compound & symmetry & system & method & remark & result \\
\hline
the gas-phase ligand exchange YCl3 + Al(N(CH3)2)3 → Y(N(CH3)2)Cl2 + Al(N(CH3)2)2Cl & - & - & ωB97M-V//ωB97X-D3(BJ) & not checked against measurements & reaction enthalpy at 298 K 26.9 kJ/mol; Gibbs energy of reaction at 100 °C and 1 bar 17.8 kJ/mol; Gibbs energy of reaction at 200 °C and 1 bar 15.6 kJ/mol; Gibbs energy of reaction at 300 °C and 1 bar 13.4 kJ/mol; Gibbs energy of reaction at 400 °C and 1 bar 11.3 kJ/mol \\
hydroxylated anatase TiO2(001), with 4.7 terminal OH per nm² & - & reaction O-H* + (O)2Ti(NMe2)2* → (O)3Ti(NMe2)* + HNMe2 (later ligand exchange; following O-H* + Ti(NMe2)4 → O-Ti(NMe2)3* + HNMe2 and then O-H* + O-Ti(NMe2)3* → (O)2Ti(NMe2)2* + HNMe2; the grafted Ti is bonded to two O of the surface), 1.28 nm² cell & r²SCAN+rVV10 & other bonds change too; the proton has already passed before the step; the starting fragment isn't quite the equation's & zero-point correction to the reaction energy (to the separated products) -0.08 eV \\
zinc-blende Si$_{0.5}$Ge$_{0.5}$ & - & Ag substitutional on Si, ordered alloy, total magnetic moment 2 μB for q = +1 and 1 μB for q = 0 & r2SCAN & the spin is unsure & mass-weighted displacement ΔQ between the charge states (+1/0) 2.30 amu^½ Å; largest displacement of an atom between the charge states (+1/0) 0.11 Å \\
IGZO (ZnInGaO$_4$) & No. 160 & Sb substitutional on Zn, ordered cell, defect charge +2, 1 unpaired e⁻, free-carrier scattering omitted, n$_d$ = 1e20 cm⁻³, isotropic average & r²SCAN + T-matrix and Boltzmann transport & this method missed its lab check on dopants that give free carriers; the defect's scattering is probably a little low; leaves out scattering by the defect's spin or reorientation; the real, disordered material conducts heat much less well; probably a little high, from the phonon mesh & reduction of the lattice thermal conductivity at 300 K 48 %; added thermal resistivity at 300 K 38 m K/kW \\
the aqueous conversion of [Hf(C2H4NO2)(OH)(H2O)4]²⁺ (pentagonal bipyramidal, singlet, ligand bound by 1 O on N and 1 carbonyl O, protonated at amide N) to [Hf(C2H4NO2)(OH)(H2O)5]²⁺ (dodecahedral, singlet, ligand bound by 1 O on N and 1 carbonyl O, protonated at amide N) & - & balanced by liquid water; ligand, in any protonation state: acetohydroxamate & PBE0-D3(BJ)/SMD//B3LYP-D4 with no outer waters & not checked against measurements & standard Gibbs energy change at 25 °C 22.1 kJ/mol \\
an extra Ni atom in amorphous La2O3 & - & Fermi level at mid-gap & r2SCAN & not checked against measurements; a learned potential made the glass & most stable charge state 1 e \\
the aqueous conversion of [VF(OH)3(H2O)]⁻ (trigonal bipyramidal, triplet) to [VF(OH)3]⁻ (tetrahedral, triplet) & - & balanced by liquid water & LC-ωPBE-D3(BJ)/SMD//B3LYP-D4 with no outer waters & not checked against measurements & standard Gibbs energy change at 25 °C 15.4 kJ/mol \\
IrAl3 & P63/mmc & Na3As-type structure, in shear on (0001) along [-12-10], other stresses relaxed & r2SCAN & past the first instability in r2SCAN & strain normal to the plane (at 21% shear strain) 0.2 %; strain normal to the plane (at 24.5% shear strain) 0.6 %; strain normal to the plane (at 28% shear strain) 0.8 %; strain normal to the plane (at 31.5% shear strain) 1.0 %; strain normal to the plane (at 35% shear strain) 1.0 % \\
HF attack on a Ge(OH)$_3$-OSiH$_3$ cluster representing oxidized SiGe with Ge–O bond rupture in aqueous medium & - & 4 added explicit waters, c(etchant) = 1 mol/L, along the associative path & LC-ωPBE-D3(BJ)/SMD//B3LYP-D4 & this method missed its lab check & Gibbs energy barrier at 25 °C (largest rise from the reactants or any minimum reached first) 44.4 kJ/mol; log10 of the Eyring rate per bond in s⁻¹ (25 °C, 1 mol/L of etchant) 5.0 \\
TiN(111) covered by 2/3 ML O + 1/3 ML OH, both on the N sites that continue the bulk lattice & - & C atom (in C2H6Al; bonded to 3 H and Al; C-Al 1.95 Å) of the adsorbed product of the step O-H* + AlMe3 → O-AlMe2* + CH4, adsorbate coverage of 1.08 per nm² & r²SCAN on r²SCAN+rVV10 geometries & an idealized termination; the product may have lower forms & Bader charge of C (ground state) -0.71 e \\
monoclinic hafnium dioxide & - & complex of a Mg substitutional on Hf and a F substitutional on O, charge 0, spin 1/2, on the O site with 3 Hf at a mean 2.08 Å, about C1 symmetry, nucleus: O with 1 Mg at 2.17 Å and 2 Hf at 2.17 to 2.23 Å, with the most spin & r²SCAN on HSE06 geometries & this charge is never the stable one & quadrupole coupling eQVzz/h of ¹⁷O -13.3 MHz; net spin on the atom (in its Voronoi cell) 0.770 electrons \\
the aqueous cleavage of the Si-Cl bond of Si(SiH3)3-Cl (a cluster model of silicon after a halogen's etch) by F⁻ & - & 1 further explicit water, etchant at 1 mol/L, associative path & LC-ωPBE-D3(BJ)/SMD//B3LYP-D4 & this method missed its lab check; no saddle was found, so a constrained structure stands in for it; with so few waters the separated reactants lie too high, so the etchant seems too reactive & Gibbs energy of the first transition state relative to the separated reactants (Si-F forms, 25 °C) 27.9 kJ/mol; Gibbs energy of the second transition state relative to the separated reactants (Si-Cl breaks, 25 °C) -51.5 kJ/mol \\
reaction Al(CH3CH(CH2)CH3)3* → Al(CH3CH(CH2)CH3)2* + CH3CH(CH2)CH3* on Al/Sc-terminated Al3Sc(111) precovered with 2.5 (Cp) per nm² & - & slab area 2.03 × 10⁻¹⁴ cm² per cell & harmonic transition-state theory on rev-vdW-DF2 & this method missed its lab check on clean surfaces' barriers; the surface itself rearranges; any barrier to entering the layer is left out; may be too fast, as any rise to the separated fragments isn't counted & log10 of the reaction probability per collision from the gas (300 °C, if the layer doesn't block it) -6.4 \\
Be-doped wurtzite ZnO with Be on 25% of cation sites & - & (0001) layer under equibiaxial strain of 0%, one Zn$_{36}$Be$_{12}$O$_{48}$ special quasi-random cell, domain-wall-free polarity inversion through the h-BN-like layered structure & LDA & not checked against measurements & switching barrier 257.5 meV per formula unit; energy of the reversed state relative to the start, with the dopants left in place -2.7 meV per formula unit; spontaneous polarization (half the charge switched along c) 95.4 μC/cm² \\
bixbyite indium sesquioxide & No. 206 & complex of F in an interstitial position and a Mo substitutional on In, charge 0, spin 1, on the In site with 6 O at a mean 2.19 Å, about C1 symmetry, nucleus: In with 6 O at 2.13 to 2.22 Å, 3.35 Å from the atom with the most spin & PBEsol on HSE06 geometries & the sign means little, as η is near 1 & quadrupole coupling eQVzz/h of ¹¹⁵In 117 MHz \\
the gas-phase abstraction B(CH3)3 + Br → B(CH2)(CH3)2 + HBr & - & - & transition-state theory with Eckart tunneling on PW6B95-D3(BJ)//ωB97X-D3(BJ) & - & log10 of the rate constant in cm³ molecule⁻¹ s⁻¹ (100 °C, high-pressure limit) -15.6; log10 of the rate constant in cm³ molecule⁻¹ s⁻¹ (200 °C, high-pressure limit) -14.7; log10 of the rate constant in cm³ molecule⁻¹ s⁻¹ (300 °C, high-pressure limit) -14.0; log10 of the rate constant in cm³ molecule⁻¹ s⁻¹ (400 °C, high-pressure limit) -13.6 \\
hydroxylated α-Al$_2$O$_3$(0001) termination with 15.3 μ-OH/nm² & - & C atom (in a molecule with no bond to the surface; bonded to H and 2 N; C-N 1.33 to 1.34 Å) of intact adsorbed 1,2,4-triazole, adsorbate coverage of 0.73 per nm² & HSE06 ΔSCF on r²SCAN+rVV10 geometries & not checked against measurements & core-level C 1s binding-energy shift (relative to C bonded to H and 2 N in gaseous triazole, 1.32 and 1.34 Å from its heavy neighbours) -1.49 eV \\
wurtzite Al0.67Sc0.33N with Ca on 4.17% of the cation sites and Ti on 4.17% of the cation sites & - & stress-free, one quasi-random Al28Sc16Ti2Ca2N48 cell, uniform polarization reversal through the layered hexagonal structure & r²SCAN+rVV10 & not checked against measurements & energy of the reversed state relative to the start, with the dopants left in place 13.6 meV per formula unit; spontaneous polarization (half the charge switched along c) 106.2 μC/cm² \\
Langmuir–Hinshelwood step cyclo[CH(O)CHCHCHCH](a) + O(a) → cyclo[CCHCH(O)CHCH](a) + OH(a) over Rh(100) & - & - & harmonic transition-state theory on optB88-vdW//rev-vdW-DF2 & the same calculation in rev-vdW-DF2 missed its lab check on barriers & log10 of the forward rate constant in s⁻¹ (200 °C, per site at unit coverages) -2.1; log10 of the forward rate constant in s⁻¹ (300 °C, per site at unit coverages) 0.5; log10 of the forward rate constant in s⁻¹ (400 °C, per site at unit coverages) 2.3; log10 of the backward rate constant in s⁻¹ (300 °C, per site at unit coverages) 4.6 \\
Si(111), with one OH on each top Si atom & - & band of the rock of CH3 bonded to Si (the highest in wavenumber of 3 such; 3 modes per cell) at the reacting site after the step O-H* + SiMe3(NMe2) → O-SiMe3* + HNMe2, 1.2 nm² cell & rev-vdW-DF2 & not checked against measurements; an idealized termination; the product may have lower forms & infrared intensity (per cell, field normal to the surface) 47 km/mol \\
nickel monoaluminide (NiAl) & No. 221 & randomly distributed substitutional Pt on Ni sites, 25.0 defects per 100 lattice sites, i.e. 50% of the Ni sublattice, static lattice, directionally averaged & r²SCAN + Kubo-Greenwood on PBEsol geometries & spin-orbit coupling, which is left out, would probably raise it & residual resistivity 12.1 μΩ cm; residual resistivity per defect concentration 0.48 μΩ cm per % of sites \\
Ga$_2$O$_3$ (amorphous) & - & O atom (bonded to 3 Ga; 2.78 Å from the defect) at interstitial H (charge -1; as a hydroxyl; nearest metals Ga at 2.4 Å, Ga at 2.5 Å, Ga at 2.7 Å, Ga at 2.7 Å and Ga at 2.8 Å) & LAK on r²SCAN geometries & such values missed their lab check; a learned potential made the glass; metals trap two of the electrons & quadrupole coupling C_Q of ¹⁷O 5.19 MHz \\
the aqueous cleavage of the Ga-N bond of Ga(NH2)2(NH3)-NHGa(NH2)2(NH3) (a cluster model of GaN) by HF2⁻ & - & 3 further explicit waters, etchant at 1 mol/L, a path on which the metal first binds the new group & LC-ωPBE-D3(BJ)/SMD//B3LYP-D4 & this method missed its lab check; the change with temperature is unreliable; the metal has fewer neighbors than in many solids, so may react far more easily than its film; the metal may hold too few waters; ωB97M-V's barriers on metals are below measured ones; forms with a further bridge, which can be much lower, were left out & log10 of the Eyring rate per bond in s⁻¹ (80 °C, 1 mol/L of etchant) 4.6 \\
single Cl atom on a pristine freestanding 1H-MoS$_2$ monolayer & - & - & rev-vdW-DF2 on r²SCAN+rVV10 geometries & barely checked against measurements & binding energy (at its deepest site, against the free atom, positive if bound) 0.99 eV; energy relative to ½ Cl2 (at its deepest site) 0.43 eV \\